Within GGA-PBEsol, Mg substituting for Ti (next to 10 Pd and 4 Ti) in Ti3Pd5 [P4/mmm] (1 in 12) is found to have a density of states within about 0.4 eV of the Fermi level of 0.783 states/eV per atom.
A nitrogen atom occupying a sulfur lattice site in ZrHfGe$_2$S$_8$ [P422, tetragonal] (6.25% N) was studied in GGA-PBEsol (remark: doubtful), where its density of states within about 0.4 eV of the Fermi level equals 0.165 states/eV per atom.